Simulation summary

Within r2SCAN, the V_B–F complex in titanium diboride in P6/mmm, hexagonal (F next to 3 Ti and 4 B) is found to have a lowest of the three local vibrational mode energies of F (host atoms fixed) of 45 meV, a F LVM energy (middle of 3 modes, fixed host) of 65 meV and a highest vibrational mode energy ħω of F (host atoms fixed) of 65 meV.